DFT results

reactant complex of the gas-phase reaction Al(CH3CH(CH3)O)(CH3)2 + HOSiH2OSiH2OH → Al(OSiH2OSiH2OH)(CH3)2 + CH3CH(CH3)OH, singlet; second reactant: a molecular model of a pair of neighbouring silanols; surface modeled: silica by ωB97X-D3(BJ) → r_H–O (bond formed during the reaction) 1.69 Å, H–O Mayer BO (bond made in the reaction) 0.09
gas-phase reaction CH3C(O)OH + cyclo[CH2SiH2CH2SiH2] → CH3SiH2CH2SiH2OC(CH3)O, second reactant: a molecular model of a carbosilane ring of two Si; surface modeled: a low-k organosilicate by ωB97X-D3(BJ) → reacting H-O bond length in reactant 1 0.97 Å, Mayer bond index for the H-O bond that reacts in the first reactant 0.95, bond distance d(Si–C) (reactant 2, reacting bond) 1.89 Å, Mayer bond order of the reacting Si-C bond in the second reactant 1.03, Hirshfeld atomic charge of Si at the reaction center in reactant 2 0.34 e
the product complex of the gas-phase reaction Hf(CH3O)3Cp + SiF(OH)(OSiH3)2 → Hf(OSiF(OSiH3)2)(CH3O)2Cp + CH3OH, singlet; second reactant: a molecular model of a silanol beside a fluoride; surface modeled: silica by ωB97X-D3(BJ) → r_H–O (bond formed during the reaction) 0.97 Å, H–O Mayer BO (bond made in the reaction) 0.91
the gas-phase reaction Mo(cyclo[CH2CHCHCHCHCHCH])(CO)2 + SiF(OH)(OSiH3)2 → MoH(cyclo[CH2CHCHCHCHCHCH])(OSiF(OSiH3)2)(CO)2, second reactant: a molecular model of a silanol beside a fluoride; surface modeled: silica by ωB97X-D3(BJ) (remark: a species has a lower, rearranged form) → interatomic distance of the former H–O bond in the product 3.53 Å, BO_Mayer(H–O) of the broken bond in the product 0.00, newly formed Mo–H bond distance in the product 1.70 Å, Mayer bond index for the Mo-H bond formed in the product 0.79, newly formed Mo–O bond distance in the product 2.09 Å, Mayer bond index for the Mo-O bond formed in the product 0.55